DFT-LDA gives AgMn2InTe4 in I-42m, no. 121 (-1.5% biaxial strain parallel to (001)) a maximum site-projected spin moment of 4.581 Bohr magnetons. HSE06 hybrid DFT gives NdInOSe2 in P4/nmm (at 1.5 GPa) a maximum site-projected spin moment of 2.887 Bohr magnetons.